DFT results

Within r2SCAN, TiTaSi4(110) (space group C2/m, monoclinic) (3.4 Å slab) (remark: doubtful: it includes the strain energy of another functional's geometry) is found to have a γ_surf of 2.06 J m-2.

Within PBEsol, γ-tellurium dioxide(010) (space group P212121, orthorhombic) (7.7 Å slab) (remark: doubtful: it includes the strain energy of another functional's geometry) is found to have a γ_surf of 0.35 J m-2.

NaLi6Sc(10-10) (space group R-3m, rhombohedral) (4.3 Å slab) was studied in RPBE (remark: doubtful: it includes the strain energy of another functional's geometry), where its γ_surf equals 0.60 J m-2.

Within PBE, the (111) surface of vacancy-ordered double perovskite Rb2TiCl6 (space group Fm-3m) (17.7 Å film) is found to have a γ_surf of 0.06 J m-2.

IrPd2NiGe2(001) (space group P-4m2, tetragonal) (6.4 Å slab) was studied in PBE (remark: doubtful: it includes the strain energy of another functional's geometry), where its γ_surf equals 1.16 J m-2.

Within PBEsol, HgZnTe2(11-20) (space group R3m, rhombohedral) (4.4 Å slab) is found to have a γ_surf of 0.19 J m-2.

BaNCSCl(010) (space group P21/m, monoclinic) (9.2 Å slab) was studied in PBEsol, where its γ_surf equals 0.28 J m-2.

The (11-20) surface of MgCdZn2S4 (space group P3m1) (7.8 Å film) was studied in PBEsol, where its γ_surf equals 0.45 J m-2.

A (110) slab of SiO2 (silica) (space group I-4, tetragonal) (18.5 Å slab) was studied in PBE (remark: doubtful: it includes the strain energy of another functional's geometry), where its γ_surf equals 1.72 J m-2. Measurements on SiO2 (amorphous) find a mean surface energy of 0.259 J/m² (296 K, surface enthalpy, dried precipitated silica gel, heat of solution calorimetry).

ScGaN2(11-20) (space group P3m1, trigonal) (6.7 Å slab) was studied in PBE, where its γ_surf equals 1.33 J m-2.

Within PBEsol, the (001) surface of rock-salt ScSb (space group Fm-3m) (14.7 Å film) (remark: doubtful: it includes the strain energy of another functional's geometry) is found to have a γ_surf of 0.67 J m-2.

Within PBEsol, the (010) surface of WMo4 (space group Fmmm) (4.4 Å film) is found to have a γ_surf of 3.06 J m-2.

InGaPAs(11-20) (space group R3m, rhombohedral) (8.1 Å slab) was studied in r2SCAN (remark: doubtful: it includes the strain energy of another functional's geometry), where its γ_surf equals 0.57 J m-2.

Within PBEsol, TaWO4(100) (space group Cmmm, orthorhombic) (14.0 Å slab) is found to have a γ_surf of 1.47 J m-2.

chalcopyrite copper indium diselenide(110) (space group I-42d, tetragonal) (4.2 Å slab) was studied in LDA (remark: doubtful: it includes the strain energy of another functional's geometry), where its γ_surf equals 0.53 J m-2.

Within MACE-MPA-0 (machine-learned potential), the (100) surface of Ni2MnGa (space group I4/mmm) (5.7 Å film) is found to have a γ_surf of 1.76 J m-2.

Within PET-OMat-S (machine-learned potential), the (001) surface of FeSi-type RuSi (space group P213) (4.7 Å film) is found to have a γ_surf of 2.03 J m-2.

ZnSb2(001) (space group Pa-3, cubic) (13.1 Å slab) was studied in PET-OMat-S (machine-learned potential), where its γ_surf equals 0.23 J m-2.

Within PBEsol, the (110) surface of rock-salt NbC (space group Fm-3m) (11.0 Å film) is found to have a γ_surf of 3.38 J m-2. As measured, NbC (Fm-3m) has a mean surface energy of 2.35 J/m².

Within SevenNet-l3i5 (machine-learned potential), BaPb3(0001) (space group R-3m, rhombohedral) (14.3 Å slab) is found to have a γ_surf of 0.14 J m-2.

The (10-10) surface of In6AsP2Sb3 (space group P31m) (13.4 Å film) was studied in MACE-MPA-0 (machine-learned potential), where its γ_surf equals 0.34 J m-2.

Within PBEsol, the (110) surface of YHg (space group Pm-3m) (13.0 Å film) is found to have a γ_surf of 1.01 J m-2.

Within WC, the (100) surface of SrPd2As2 (space group P4/nmm) (9.0 Å film) (remark: doubtful: it includes the strain energy of another functional's geometry) is found to have a γ_surf of 0.96 J m-2.

Within r2SCAN, a (100) slab of HfO2 (hafnium oxide) (space group Pca21, orthorhombic) (10.4 Å slab) (remark: doubtful: it includes the strain energy of another functional's geometry) is found to have a γ_surf of 1.58 J m-2.